| crystal | system | theory | remark | result |
|---|---|---|---|---|
| hydrogen-terminated germanium (110) with one Ge-H bond per top-layer atom | etch step (*Ge)(*GeH)2GeH + Br(g) → (*Ge)(*GeH)2Ge• + HBr(g) (Br• taking H), lateral cell size: 1.36 nm² | r²SCAN+rVV10 | this method missed its lab check on barriers; a barrierless path may exist; a higher saddle may lie on the way; a lower path may exist; other bonds change too; semilocal DFT tends to lower or remove radicals' barriers; the etchant has already bound at the start; the saddle may be that of another motion | reaction barrier relative to the initial structure of the pathway 0.55 eV; overall E$_a$ (max. rise from any state to a later one, incl. desorption) 0.55 eV |
| (100) silicon with a 2×1 dimer reconstruction and every dimer atom singly F-terminated | etch step (*Si)2(*SiF)SnF + HF(g) → (*Si)2SnF2 + *SiHF (HF breaking the Sn-Si dimer bond; Sn in place of the reacting Si atom), lateral cell size: 1.18 nm² | HSE06-D3(BJ)//r²SCAN+rVV10 with a ωB97M-V cluster correction | r2SCAN+rVV10 missed its lab check on barriers | E$_{act}$ (adsorbed reactants → TS) 1.59 eV |
| SiO$_2$ (amorphous, free surface OH: 1.4 nm⁻²) | etch step (*O)3SiF + HF(g) + NH3(g) → (*O)2SiF2 + *OH + NH3(g) (HF breaking the Si-O back bond, with NH3 as the proton's relay), fourfold-coordinated Si, initially 1.58 Å from F and 1.62/1.64/1.66 Å from its O neighbors, 1.66 Å bond dissociates, 1.45 nm² simulation cell | HSE06-D3(BJ)//r²SCAN+rVV10 with a ωB97M-V cluster correction | r2SCAN+rVV10 missed its lab check on barriers; a barrierless path may exist; a higher saddle may lie on the way; one patch of a glass that a learned potential made; one site of one small amorphous model; the saddle covers only a later part of the step; the surface is metastable, as it has a lower form | reaction barrier relative to the initial structure of the pathway 0.04 eV; relative TS energy (separated reactants = 0) -1.45 eV |
| uncovered Pt(111) surface | reaction WCl4* → WCl3* + Cl* (further dissociation; following WCl5 → WCl4* + Cl*; the grafted W is bonded to three Pt of the surface), 1.07 nm² simulation cell | rev-vdW-DF2//r²SCAN+rVV10 | not checked against measurements; its electronic state is in doubt | ΔE‡ 0.18 eV; reverse activation energy 0.13 eV |
| amorphous Ta2O5 | reaction Ta-O + CH3OH → Ta-OCH3 + H-O of one molecule with one Ta-O bond, at the bond with the lowest transition state found | r²SCAN+rVV10 | barely checked against measurements; a learned potential made the glass; probably about 0.2 eV too low, to judge by coupled cluster on molecules; the search is unsure in glasses with a metal; the attacked bond doesn't fully break | energy barrier relative to the most stable pre-reaction complex at the bond 0.38 eV |
| uncovered Rh(111) surface | reaction WF6 → WF5* + F* (dissociative adsorption), 0.99 nm² simulation cell | RPBE//r²SCAN+rVV10 | r2SCAN+rVV10 missed its lab check on barriers; its electronic state is in doubt; r2SCAN+rVV10's magnetism here may be an artefact; the saddle covers only part of the step; the saddle may be that of another motion | barrier height referenced to the adsorbed state 0.26 eV; saddle-point energy relative to the separated reactants 1.70 eV; reverse activation energy 0.06 eV; overall barrier height, largest energy difference between any state and a later, higher one 1.70 eV |
| clean ($\bar{1}$11) facet of m-HfO$_2$ | etch step *OH + *OH → *O + H2O(g) (H2O forming from OH and a neighbouring OH; once the site has reacted with 2 HF), in-plane supercell area: 1.31 nm2 | rev-vdW-DF2//r²SCAN+rVV10 | not checked against measurements; a higher saddle may lie on the way; the initial surface may have a lower form; the reference surface relaxed to a lower form; the saddle covers only a later part of the step | kinetic barrier 1.60 eV |
| otherwise clean AlSb(110) | reaction H* + H* → H2(g) (recombinative desorption) at two top atoms that face each other across a trough (Al-H and Sb-H), 1.61 nm² cell | HSE06-D3(BJ)//r²SCAN+rVV10 | r2SCAN+rVV10 missed its lab check on barriers | ΔE‡ 0.72 eV; reverse barrier height with respect to the products in their adsorbed state 1.09 eV |